DFT results

Q: What does r2SCAN+rVV10 give for 12.5 cat.% Si-doped tetragonal HfO2 (P42/nmc), dopants filling adjacent cation planes in turn normal to the polar-phase c axis (fully relaxed Hf28Si4O64 supercell) (remark: this method missed its lab check; the tetragonal cell is distorted, and is tetragonal only on average)?
A: The mean static relative permittivity at constant strain is 27.5, the lowest eigenvalue of the clamped static dielectric tensor is 17.3, the intermediate principal clamped static permittivity ε^S is 32.3 and the largest principal static dielectric constant at fixed strain is 32.8.